cleavage of free CH3Cl⁺ into CH2Cl and H with the charge retained on the H fragment by ωB97M-V//ωB97X-D3(BJ) (remark: not checked against measurements) => dissociation energy D_0 6.54 eV
one Bi atom on free-standing graphene with a six-atom hole (one ring) by rev-vdW-DF2 on r2SCAN+rVV10 geometries (remark: not checked against measurements; the top is a crossing of two electronic states; assumes that the spin changes freely; leaving the opening costs more) => energy barrier for passing through the monolayer from the landing site 0.49 eV
Ti substituting for Ni at the coincidence interface of NiAl(110) with O-terminated α-quartz SiO2(0001), most stable site, one solute atom per 1.74 nm², matched at 15:8 surface cells, rotated by 30°, SiO2 strained by 2.9% and 0.8% by r2SCAN (remark: an idealized interface, with no sites tried inside the SiO2; the partner has distorted) => shortest Ti-O distance from the solute 2.01 Å, shortest Ti-Ni distance from the solute 2.30 Å, shortest Ti-Al distance from the solute 2.71 Å, Bader charge of the Ti solute 1.36 e, Hirshfeld magnetic moment of the Ti solute 0.33 μB, atomic volume of the Ti solute (Voronoi) 13.2 Å^3
gas-phase dissociation InMe2(nBu) → InMe2 + nBu by ωB97M-V//ωB97X-D3(BJ) (remark: not checked against measurements) => 0 K bond dissociation energy 2.58 eV